First-principles data

compound & space group & experimental value & method & formation energy [eV/atom] \\
\hline
Sc4Se3S & R-3m & - & DFT-r2SCAN & -1.89 \\
moschelite (HgI) & - & formation enthalpy -121.34 kJ/mol for Hg2I2, or -0.3144 eV/atom (298 K) & rev-vdW-DF2 & -0.23 \\